DFT results

Task: estimate the RPBE result for the aluminum vacancy on the aluminum-terminated (111) face of NiAl in the CsCl structure (ideal cut, lowest-energy termination) (remark: the same calculation in r2SCAN missed its lab check on pure metals' adatoms; this ideal face wouldn't be stable in equilibrium).
Answer: hopping barrier 1.07 eV and ΔE$_f$ + ΔE$_m$ for diffusive transport, stoichiometric crystal at 300 °C 1.35 eV

Task: estimate the RPBE on r²SCAN geometries result for migration of the titanium vacancy in Ti$_2$CN (I4$_1$/amd) (an ordered alloy, self-diffusion) (remark: not checked against measurements; activation energies built on it missed their lab check).
Answer: E$_m$ (3D) 4.26 eV

Q: What does PBEsol give for vacancy-mediated zirconium diffusion on the lanthanum sublattice in A-La$_2$O$_3$ (path: the lowest for long-range travel within one plane, charge -2) (remark: not checked against measurements)?
A: The activation energy for migration is 1.84 eV.

Q: What does r²SCAN give for Ar migration by the interstitial mechanism in 4H-SiC (P63mc) (path: the lowest for long-range travel within one plane, charge 0) (remark: not checked against measurements)?
A: The activation energy for migration is 2.26 eV, the migration volume (positive if pressure raises the barrier) is 2.5 Å³, the ∂E$_m$/∂ε$_{biax}$ in the (001) plane, tensile strain positive is -99 meV/%, the min. dE_m/dε over orientations (uniaxial stress ∥ [100], tensile ε > 0) is -50 meV/% and the maximum strain derivative of the migration barrier over orientations, uniaxial stress along [100] (tensile strain positive) is -20 meV/%.

Q: What does RPBE give for Al vacancy in Re2Al (I4/mmm) (remark: the same calculation in r2SCAN missed its lab check on diffusion in compounds)?
A: The E$_m$ in the basal plane is 2.96 eV and the activation energy for diffusion in the basal plane (formation + migration), stoichiometric crystal at 300 °C is 5.59 eV.

Q: What does RPBE give for He$_{\mathrm{i}}$ diffusion in alpha-Co (path: the lowest for long-range travel)?
A: The activation energy for migration is 0.16 eV.

Q: What does RPBE on r²SCAN geometries give for nickel diffusion via vacancies in W (Im$\bar{3}$m) (on W's site, paired with a vacancy of W) (remark: not checked against measurements)?
A: The E$_m$ (3D) is 1.57 eV, the energy of the highest solute–vacancy exchange transition state above the lowest-energy solute–vacancy pair is 0.69 eV and the binding energy of the solute–vacancy pair (positive values mean binding) is 0.25 eV.

Task: estimate the PBEsol result for H$_{\mathrm{i}}$ diffusion in MnP-type NiSi (Pnma) (path: the lowest for long-range travel along one line) (remark: not checked against measurements).
Answer: activation energy for migration 0.35 eV, migration volume (positive if pressure raises the barrier) 1.6 Å³, ∂E$_m$/∂ε$_{biax}$ in the (001) plane, tensile strain positive 11 meV/% and strain derivative of the migration barrier for uniaxial stress along [100] (tensile strain positive) 21 meV/%

Task: estimate the PBEsol on r²SCAN geometries result for Al migration by the vacancy mechanism in Cu (Fm-3m) (on Cu's site, paired with a vacancy of Cu) (remark: not checked against measurements).
Answer: E$_m$ (3D) 0.79 eV, energy of the highest solute–vacancy exchange transition state above the lowest-energy solute–vacancy pair 0.60 eV and binding energy of the solute–vacancy pair (positive values mean binding) 0.09 eV

Task: estimate the r²SCAN result for vacancy-mediated gold diffusion on the titanium sublattice in delta-TiN (path: the lowest for long-range travel) (remark: not checked against measurements).
Answer: activation energy for migration 4.02 eV, migration volume (positive if pressure raises the barrier) 5.2 Å³, dE_m/dε for in-plane biaxial strain, (001) plane (ε > 0 in tension, min. over orientations) -165 meV/%, maximum ∂E$_m$/∂ε$_{biax}$ over orientations, (001) plane, tensile strain positive -143 meV/%, min. dE_m/dε over orientations (uniaxial stress ∥ [100], tensile ε > 0) -67 meV/% and maximum strain derivative of the migration barrier over orientations, uniaxial stress along [100] (tensile strain positive) -50 meV/%

Task: estimate the PBEsol result for diffusion of the Si vacancy along the coincidence interface of tetragonal MoSi2(110) with TiN(001) (matched at 6:12 surface cells, rotated by 1.7°, TiN strained by 2.7% and -3.8%) (remark: the same calculation in r2SCAN missed its lab check; an idealized interface).
Answer: activation energy for migration along [$\bar{1}$11] 0.83 eV, E$_a$ for in-plane migration perpendicular to [$\bar{1}$11] 0.83 eV, migration barrier along the easiest direction, referenced to bulk 0.24 eV and migration barrier in the easiest direction minus the bulk's, plus the segregation energy -1.70 eV

Task: estimate the HSE06 result for Al$_{\mathrm{i}}$ diffusion in beta-Si$_3$N$_4$ (path: the lowest for long-range travel along one line, charge +3) (remark: not checked against measurements).
Answer: activation energy for migration 0.24 eV, migration volume (positive if pressure raises the barrier) 0.8 Å³, ∂E$_m$/∂ε$_{biax}$ in the (001) plane, tensile strain positive -47 meV/% and strain derivative of the migration barrier for uniaxial stress along [100] (tensile strain positive) -13 meV/%